DFT (LDA) run on 2H-tungsten ditelluride finished: softest optical mode frequency at q = 0 (negative if unstable) = 27.46 cm⁻¹
DFT-PBE run on CuCl, sheet finished: softest optical mode frequency at q = 0 (negative if unstable) = 52.69 cm⁻¹
GFN1-xTB (tight binding) run on S4 W1 Zr1 (space group P-6m2, No. 187) (remark: doubtful: it relaxed to a cell whose proportions differ from the given one's by over 8%) finished: softest optical mode frequency at q = 0 (negative if unstable) = 24.08 cm⁻¹
PET-OMAD-S (machine-learned potential) run on TaWGe (space group P3m1) finished: softest optical mode frequency at q = 0 (negative if unstable) = 58.37 cm⁻¹